Simulation summary

| compound | symmetry | system | theory | remark | e²qQ/h (⁹¹Zr) [MHz] | Voronoi atomic spin population ρ [electrons] |
|---|---|---|---|---|---|---|
| monoclinic ZrO2 | P21/c | interstitial N, charge -2, spin 1/2, about C1 symmetry, nucleus: Zr with 7 O at 2.10 to 2.44 Å and 1 N at 2.17 Å, 2.17 Å from the atom with the most spin | r2SCAN on HSE06 geometries | this charge is never the stable one | 26.4 | 0.005 |